compound & space group & method & average partial charge on uranium by Bader partitioning [e] & average partial charge on boron by Bader partitioning [e] \\
\hline
UB$_{12}$ & #225 & r2SCAN meta-GGA & 1.90 & -0.16 \\